Simulation summary

Formula & Symmetry & Case & Functional & Remark & Substitution energy [eV] \\
\hline
Zr$_3$AlC & Cmcm, No. 63 & Hf dopant on a Zr site (15-fold site), 1-in-18 replacement & hybrid DFT (HSE06) & - & 0.05 \\
BaCu$_2$Ga$_5$ & Immm, No. 71 & Ni dopant on a Cu site, 1-in-8 replacement & PET-OMat-S (machine-learned potential) & - & -0.55 \\
ScV$_2$B$_6$ & P6/mmm, No. 191 & Zr dopant on a vanadium site, 1-in-12 replacement & r²SCAN+rVV10 & - & -0.35 \\
CaCoGa4 & P21/m & Ni substituting for Co, 1 in 4 & r²SCAN+rVV10 & - & -0.75 \\
SrAl$_2$Te$_4$ & P4/nbm, No. 125 & Mg dopant on an Al site (site 2 of 2), 1-in-8 replacement & DFT (r2SCAN) & - & 0.32 \\
BaAu$_8$Cu$_4$ & C2/m, No. 12 & In dopant on an Au site (14-fold site), 1-in-16 replacement & MACE-MPA-0 (machine-learned potential) & - & -0.20 \\
Tl2PdFBr3 & Amm2 & I substituting for Br (site 1 of 2), 1 in 12 & optPBE-vdW & doubtful: it includes the strain energy of another functional's geometry & 0.34 \\
Pd$_2$Cu$_3$ & C2/m, No. 12 & Li dopant on a Pd site, 1-in-12 replacement & MACE-MPA-0 (machine-learned potential) & - & -0.38 \\
RbKSn2Bi2 & P3m1 & Sb substituting for Bi (site 2 of 2), 1 in 8 & DFT-LDA & doubtful: it includes the strain energy of another functional's geometry & -0.18 \\
MgPb2Se3 & P-3m1 & Te substituting for Se (next to 6 Pb), 1 in 12 & BLYP+SOC & doubtful: it includes the strain energy of another functional's geometry & 0.55 \\
MgPd2Ga & P63/mmc & Al substituting for Ga, 1 in 8 & AM05 & doubtful: it includes the strain energy of another functional's geometry & -0.19 \\
L12 FePt3 & Pm-3m & Si substituting for Fe, 1 in 8 & DFT (r2SCAN) & not the ground state & 0.00 \\
MgPtIn$_4$ & I4/mcm, No. 140 & Al dopant on a Pt site, 1-in-4 replacement & hybrid DFT (HSE06) & doubtful: it includes the strain energy of another functional's geometry & 2.29 \\
Sr2MgIr4Sb3 & P-4m2 & Pb substituting for Sb (5-fold site), 1 in 12 & DFT (PBEsol) & - & 1.19 \\
Sr$_2$Au & I4/mcm, No. 140 & Li dopant on an Au site, 1-in-8 replacement & hybrid DFT (HSE06) & doubtful: it includes the strain energy of another functional's geometry & 1.48 \\
V12AuSi3 & Pmmm & Fe substituting for V (site 4 of 5), 1 in 24 & hybrid DFT (HSE06) & doubtful: it includes the strain energy of another functional's geometry & 1.58 \\